Simulation summary

According to HSE06 with spin-orbit coupling where it matters, averaged at 300 K, over all directions, MgZnAl2GeTe3 (space group Pmm2, orthorhombic) has an average effective mass of holes with the HSE06 hybrid functional of 0.77 m_e. According to DD-RSH-CAM, as a correction to r²SCAN, the (10-10) surface of Pr4Th6H6Se15 (space group P63/m) (remark: 4f levels left out) has a depth of the valence band maximum below the vacuum level from DD-RSH-CAM of 6.54 eV and an electron affinity χ calculated with DD-RSH-CAM of 4.81 eV. According to r2SCAN, Ti29N30 (space group P4/m, tetragonal) has a ΔHf of -1.93 eV per atom. According to r2SCAN, the (001) surface of Cu2MgZrO4 (space group P2/m) (on: cation) has an energy change upon CO adsorption on a metal or metalloid ion of -1.96 eV. At the r2SCAN level, GdY2Sc3O6(O2)3 (space group Cm, monoclinic) shows a ΔHf of -3.14 eV per atom. According to HSE06, Mg2Zn2Ta2O9 (space group P-3c1) has a theoretical smallest direct gap of 5.72 eV. According to r²SCAN+rVV10, Tl2ThTe3 (100) (space group Pnma, orthorhombic) has a surface energy γ of 0.21 J m⁻². According to HSE06, CsAgHfTe3 (space group Cmcm, orthorhombic) has a theoretical band-gap energy of 0.36 eV. At the HSE06, as a correction to r²SCAN+U+rVV10 level, CaMg5Ni2O8 (001) (space group I4/mmm, tetragonal) (against: Si) (remark: from the mean of two faces 0.6 eV apart) shows an IP (HSE06) of 5.45 eV and an E_vac − EC (HSE06) of 0.68 eV. At the r2SCAN level, Fe3Co2As4 (space group P4_2/m, tetragonal) shows a calculated density of 7.34 g/cm³, a decomposition energy (negative if stable) of 129 meV per atom, an E_coh of 3.96 eV per atom and a DOS at EF of 0.41 per eV per atom. According to HSE06, Nd3Si6N11 (space group P21/c) (remark: 4f levels left out) has a theoretical smallest direct gap of 3.67 eV. According to r²SCAN+rVV10, the (011) surface of Tl6Cd2Br3Cl7 (space group Pm) has a surface energy γ of 0.32 J m⁻².